Computed values

Within rev-vdW-DF2, ZrSSe (Se-Zr-S from the top) on HfSe₂ in the AbC BcA stacking (site order bottom to top, uppercase = anion, coherently strained layers) (remark: not checked against measurements) is found to have an electrostatic potential step (vacuum above minus below) of -100.8 mV, an interlayer shear mode of rigid layers of 9.5 cm-1 and an interlayer breathing mode of rigid layers of 30.1 cm-1.
C migration by the interstitial mechanism in CoTi (Pm-3m) (under 1 bar each of CH4 and H2, as if the solution stayed dilute and no compound formed) was studied in r2SCAN + harmonic transition-state theory (remark: not checked against measurements; run without spin, though r2SCAN and PBEsol would make the crystal ferromagnetic; the whole cell distorts at a saddle, so it may depend much on the cell's size; reaching this path from the most stable site may cost more; beyond the dilute limit, so only a formal value), where its log10 of the permeability in atoms/(m s) (100 °C) equals 16.0, its log10 of the permeability in atoms/(m s) (400 °C) equals 21.7 and its log10 of the permeability in atoms/(m s) (800 °C) equals 24.6.